First-principles data

Task: estimate the r²SCAN+rVV10 result for NaV2HSe2 (No. 123).
Answer: total magnetic moment per atom 0.00 μ_B/atom